DFT results

* SnPbHgO2Cl2 in #8: r2SCAN average distance from Pb to its 3 nearest neighbors 2.450 Å, average distance from Sn to its 3 nearest neighbors 2.252 Å